Calculated properties

At the HSE06 level, La4PAs3 (Cmmm, orthorhombic) (remark: doubtful: it includes the strain energy of another functional's geometry) shows a formation energy of -1.82 eV atom⁻¹.

According to PBEsol, a (11-20) slab of Ca2AsI (R-3m, rhombohedral) (10.8 Å film) has a calculated VBM–CBM gap of 1.22 eV.

At the HSE06 level, a (100) slab of CoIn5 (I4/mcm, tetragonal) (3.5 Å film) (remark: doubtful) shows a near-Fermi-level density of states (DOS, window half-width ≈ 0.4 eV) of 0.361 states/eV per atom.

At the r2SCAN level, a (11-20) slab of InAlTe2 (R3m, rhombohedral) (10.1 Å film) shows a calculated smallest direct gap of 0.587 eV.

At the PBEsol level, a (100) slab of orthorhombic YNiO3 perovskite (8.2 Å film) (remark: doubtful) shows an E_vac − E_VBM of 5.51 eV.

According to r2SCAN, the (100) surface of VPt2Pd6 (Fmmm) (7.7 Å film) has a surface formation energy of 1.96 J m-2.

At the HISS level, Mn substituting for Co in Co2Al3 (I4/mmm, tetragonal) (1 in 10) shows a near-Fermi-level density of states (DOS, window half-width ≈ 0.4 eV) of 0.184 states/eV per atom, a spin polarization near EF of 16.69 %, a net μ_spin per cell of 9.627 Bohr magnetons and a largest on-site spin moment of 3.606 Bohr magnetons.

According to LDA, a neutral Mn-on-Co antisite defect in TiMnCoSn (F-43m, cubic) (32-atom cell) (remark: doubtful: the moment doesn't fit the electron count, so bands are partly filled on this k-mesh) has a net μ_spin per cell of 1.76 Bohr magnetons and a largest on-site spin moment of 1.353 Bohr magnetons.

According to r2SCAN+rVV10, a (001) slab of FeIr2 (C2/m, monoclinic) (12.1 Å film) (remark: not the ground state) has a total magnetic moment per atom of 1.08 μB/atom.

According to HSEsol, the (110) surface of NiB (I41/amd) (6.2 Å film) has an electron work function of 5.62 eV.

At the LDA level, a (100) film of Au3CuIn (about 8 Å thick (on the ordered crystal's own axes), with Sn for the outermost In) shows an electron work function of 4.89 eV.

At the HSE06 level, the neutral Sb vacancy in In3GaAs3Sb (Pmm2, orthorhombic) (32-atom cell) (remark: doubtful: a hybrid seldom loses a moment, so this one has probably kept a false state from its start) shows a calculated largest spacing between adjacent energy levels near the Fermi level of 0.502 eV, a calculated ε(lowest unoccupied) − ε(highest occupied) of 0.000 eV, a net μ_spin per cell of 0.000 Bohr magnetons and a largest on-site spin moment of 0.000 Bohr magnetons.

According to r2SCAN, Cd5Zn2S6Se (R3m, rhombohedral) has a calculated largest spacing between adjacent energy levels near the Fermi level of 1.584 eV and a calculated ε(lowest unoccupied) − ε(highest occupied) of 1.584 eV.

According to LDA, a neutral Sb vacancy (site 7 of 7) in InGa5AlSb7 (Cm) (42-atom cell, from the pure elements) (remark: doubtful: it includes the strain energy of another functional's geometry) has a formation energy E_f of 3.16 eV.

According to r2SCAN+SOC, a neutral Sn-on-Pb antisite defect (site 3 of 6) in Pb6Sn2Se7Te (Pm, monoclinic) (32-atom cell, from the pure elements) (remark: doubtful: it includes the strain energy of another functional's geometry) has a formation energy E_f of 0.31 eV.

At the r2SCAN level, a (010) slab of WAlO4 (Cmmm, orthorhombic) (6.6 Å film) shows a surface formation energy of 0.91 J m-2.